| Compound | System | Theory | Remark | Energy referenced to the polar Pca21 structure [meV per formula unit] |
|---|---|---|---|---|
| antipolar orthorhombic (Pbca) HfO2 with uncompensated vacancies on 3.12% of the O sites | stress-free, Hf32O62 cell | r²SCAN+rVV10 | not checked against measurements | -19.8 |
| monoclinic P21/c Hf0.5Zr0.5O2 with 18.8% cation-site In doping and 4.69% of O sites vacant for charge compensation | stress-free, one quasi-random Hf13Zr13In6O61 cell | PBEsol | not checked against measurements; the polar phase is strongly distorted; a more distorted form of the stress-free polar phase is lower | -55.1 |
| antipolar Hf0.5Zr0.5O2 (orthorhombic, Pbca, No. 61) with cation-site occupancies of 6.25% La and 6.25% Ga and a compensating O-site vacancy fraction of 3.12% | stress-free, one quasi-random Hf14Zr14La2Ga2O62 cell | LDA | not checked against measurements | -2.0 |
| Y-doped antipolar orthorhombic Pbca Hf0.5Zr0.5O2 with 6.25% Y on the cation sites and 1.56% charge-compensating O vacancies on the O sites | stress-free, one quasi-random Hf15Zr15Y2O63 cell | r²SCAN+rVV10 | not checked against measurements | -12.6 |